- Na₆AsBi (112̄0) surface (P6̄m2), 13.1 Å film: PBEsol surface energy σ 0.38 J/m^2